* indium gallium oxide (amorphous, 1 In per 5 Ga), O atom (bonded to 1 In and 2 Ga at 1.89 to 2.13 Å), quenched structure 7, no defects: r2SCAN (remark: such values missed their lab check; a learned potential made the glass) ¹⁷O quadrupolar coupling constant C_Q 5.61 MHz, EFG tensor asymmetry 0.76